First-principles data

crystal  space group  method  remark  result
RbMnAs  No. 129  DFT-HSE06  -  formation enthalpy -0.65 eV atom⁻¹
Cs₅Au₂Bi  No. 8  DFT-PBE  -  mean atomic volume 65.9 A^3/atom
LaAuAl  No. 189  DFT-r2SCAN  -  formation enthalpy -0.81 eV atom⁻¹
LiRhB  No. 194  DFT-r2SCAN  -  mass per unit volume 4.97 g/cc; cohesive energy E_c 4.59 eV atom⁻¹; DOS(E_F) 0.26 per eV per atom
NaMgGaH6  P-31c  DFT-r2SCAN  -  mass per unit volume 2.06 g/cc; formation energy with respect to competing phases 121 meV per atom; cohesive energy E_c 2.26 eV atom⁻¹
Ta₃Te₂Se₄  No. 12  vdW-DF-cx  -  theoretical band gap E_g 0.00 eV
ErYbVO₄  No. 113  r2SCAN+U  4f moments left out; the magnetic order is undecided  magnetization M 0.29 Bohr magnetons per atom
KRuBr₆  No. 216  DFT-r2SCAN  -  theoretical E_g (direct) 0.17 eV